Formula, Theory, Atomic charge of Co in the first reactant from Hirshfeld population analysis [e], "Cl-Cl bond length (reacting bond, second reactant) [Å]", Mayer bond order of the reacting Cl–Cl bond in the second reactant, Partial atomic charge (Hirshfeld) on the reacting chlorine of the second reactant [e]
vapor-phase conversion of Co(CO)3 into CoCl2(CO)3 via Cl2 oxidative addition, ωB97X-D3(BJ), 0.06, 1.98, 1.10, 0